- tetragonal ordered CdSe0.5Te0.5 [P4/nmm], (1 0 0) slab, 4.2 Å slab: HSE calculated electronic band gap 1.4 eV
- orthorhombic ordered InCl0.25I0.75 [Cmmm], cadmium atom occupying an indium lattice site (CdIn) (next to 1 Cl and 5 I), substituted fraction x = 1/16: HSE (remark: doubtful: the cells may differ in a second way, such as a distortion that only some of them made, so their differences needn't come from the stated change) cell parameter a 9.650 angstrom, unit-cell parameter b 14.07 angstrom, unit-cell edge length c 4.861 angstrom, ⟨dNN⟩ (dopant site, 6-fold coordination) 3.336 angstrom, ΔV/V (per-atom volumes) 0.398 %
- tetragonal CuAu4 [I4/mmm], (1 1 0) slab, 8.1 Å slab: rev-vdW-DF2 WF 5.3 eV
- rhombohedral AlAu6MgBa2 [R-3m], (10-10) slab, 7.9 Å slab: GGA-PBEsol calculated electronic band gap 0.0 eV
- sigma-Ni2P2O7, (0 1 0) slab, 14.7 Å slab: BEEF-vdW (remark: not the ground state) ionization energy 7.0 eV
- cubic GaIn8Pt3 [Pm-3m], (1 1 1) slab, 11.1 Å slab: r²SCAN specific surface energy 0.8 J m⁻²
- tetragonal Mo2W3Ta [P4/mmm]: r²SCAN+SOC calculated electronic band gap 0.0 eV
- Sc6NiZn5 [Cmmm], (010) surface, 13.9 Å film: r²SCAN average nearest-neighbor distance 2.744 angstrom, film thickness t from the outermost nuclear positions 11.69 angstrom, closest atom–atom distance 2.573 angstrom
- bridgmanite (MgSiO3), platinum atom occupying a magnesium lattice site (PtMg), substituted fraction x = 1/8: r²SCAN+D3(BJ) total magnetization of the cell 2 μB, largest single-site spin moment (m_max) 1.244 μB
- monoclinic HfIn2Se3 [P21/m], 2D slab, 1L nanosheet: r²SCAN+rVV10 electron affinity (EA) 3.7 eV
- orthorhombic AlMnGe [Pnma], (1 0 0) slab, 12.4 Å slab: r²SCAN magnetic moment per atom 0.9 μ_B/atom
- tetragonal AlNbHf2 [P4/mmm], neutral niobium vacancy (VNb), 32-atom host supercell: r²SCAN electronic density of states near the Fermi level (within about 0.4 eV) 0.916 states/eV per atom
- Sb2S3, 2D slab: r²SCAN cell parameter a 3.809 angstrom, unit-cell parameter b 11.37 angstrom, thickness excluding van der Waals radii 4.771 angstrom
- tetragonal RhIrW2 [I4/mmm], (1 0 0) slab, 5.8 Å slab: HSE (remark: doubtful: it includes the strain energy of another functional's geometry) specific surface energy 3.8 J m⁻²
- orthorhombic GaAl2PAs2 [Imm2], (0 1 0) slab, 5.9 Å slab: r²SCAN ionization energy 5.6 eV
- monoclinic AlGa2B2As5 [Cm], (0 1 0) slab, 3.7 Å slab: MACE-MPA-0 (machine-learned potential) specific surface energy 0.4 J m⁻²
- monoclinic SnPb5Se6 [P2/m]: HSE mean Se–neighbor distance (6 nearest neighbors) 3.073 angstrom
- hexagonal Pd7Pt2 [P-62m], (10-10) slab, 6.6 Å slab: EAM (force field) specific surface energy 1.9 J m⁻²
- cubic Zn2ZrY [Fm-3m], (1 1 0) slab, 4.8 Å slab: HSE (remark: doubtful: it includes the strain energy of another functional's geometry) specific surface energy 1.2 J m⁻²
- rhombohedral GaHgSbTe [R3m], selenium atom occupying a tellurium lattice site (SeTe), with 12.5% selenium: GGA-PBEsol calculated occupied-unoccupied gap 0.000 eV
- monoclinic Mo4Bi3YN12 [C2]: WC (remark: doubtful: it includes the strain energy of another functional's geometry) energy relative to the composition-weighted average of YMoN3 and BiMoN3 in their C2/c forms -5.205 meV/atom
- monoclinic Ni5MgAs2 [C2/m]: HSE electronic density of states near the Fermi level (within about 0.4 eV) 0.392 states/eV per atom
- monoclinic Al4GaPAs4 [Cm]: GGA-PBEsol lowest optical-branch frequency at the BZ center (negative for an imaginary mode) 67.88 1/cm
- cubic GaMg3 [Pm-3m], (1 1 1) slab, 7.5 Å slab: r²SCAN WF 3.9 eV